[GGA-PBEsol] Co (cobalt metal) in P6_3/mmc, no. 194, under uniaxial strain perpendicular to (10-10), in-plane lattice parameters fixed (remark: not checked against measurements; in PBEsol an instability sets in before the peak): ideal strength in uniaxial strain (first peak of the true stress) = 38.7 GPa, engineering tensile strain at the peak stress = 27 %, ratio of the ideal strength to the longitudinal modulus = 0.093